Computed values

| Compound | Space group | Case | Method | Remark | Isotropic ¹³⁹La hyperfine coupling a [MHz] | Axial ¹³⁹La hyperfine coupling b (A∥ = a + 2b) [MHz] |
|---|---|---|---|---|---|---|
| hexagonal La<sub>2</sub>O<sub>3</sub> | P-3m1 | Sr<sub>La</sub>–Y<sub>La</sub> complex, charge 0, spin 1/2, about C1 symmetry, nucleus: La with 7 O at 2.32 to 2.79 Å, 4.77 Å from the atom with the most spin | HSE06 | a lower, rearranged state exists; the isotropic part lacks core polarization | 8.74 | 4.76 |